First-principles data

We ran r2SCAN on monoclinic La$_{11}$Cr$_{4}$ThN$_{20}$ (No. 5) and found that its specific surface energy of the easiest face in its most favourable termination is 1.17 J/m^2.

We ran r2SCAN on a neutral N vacancy in Mo36N19 (Cm) (N-rich) and found that its formation enthalpy is 0.45 eV.

We ran r2SCAN on hexagonal lithium peroxide(20$\bar{2}$1) surface (No. 194) and found that its E$_{surf}$ is 0.81 J/m^2.

When triclinic Mg$_{11}$ZnP$_{4}$N$_{4}$ (No. 1) is calculated with r2SCAN, the effective electron mass m$_{n}$* in the direction of lowest mass is 0.29 m_0, the largest principal value of the conduction-band effective mass tensor is 0.34 m_0, the CB to CB+1 separation ΔE at the CBM k-point is 0.45 eV, the smallest vertical gap to the next band up among states near the conduction band edge is 0.08 eV, the energy of the lowest opposite-spin conduction state above the conduction band minimum is 0.00 eV and the hole effective mass in the lightest direction is 0.28 m_0.

When hexagonal Hf$_{2}$ZrC$_{2}$N (No. 194) is calculated with r2SCAN, the bulk modulus B$_{0}$ is 251 GPa.

We ran r2SCAN+U on BaCu2O4 (Fmmm) and found that its calculated density is 4.98 g/cm3 and its formation energy with respect to competing phases is 5 meV/atom.

We ran r2SCAN on orthorhombic HfZr$_{2}$Ni$_{2}$ (No. 58) and found that its atomic volume is 17.9 Å³/atom.

We ran r2SCAN on Y2Ir2O7 (Fd-3m) and found that its calculated density is 8.53 g/cm3, its formation energy with respect to competing phases is -26 meV/atom, its crystal binding energy relative to isolated atoms is 6.16 eV per atom and its electronic density of states at the Fermi level N(E$_{F}$) is 0.25 per eV per atom.

When the (001) surface of HgTlIn2P4 (I-42m) is calculated with r2SCAN+rVV10, the E$_{surf}$ is 0.52 J/m^2.

When triclinic MgRu$_{3}$Os$_{3}$Al$_{2}$Si$_{7}$ (No. 2) is calculated with r2SCAN+rVV10, the E$_{form}$ is -0.58 eV per atom.

We ran HSE06 on tetragonal ZnBeTe$_{2}$ (No. 115) and found that its E$_{form}$ is -0.53 eV per atom.

When trigonal Fe$_{2}$Ga$_{2}$S$_{5}$ (No. 164) is calculated with r2SCAN+rVV10, the atomic volume is 18.9 Å³/atom.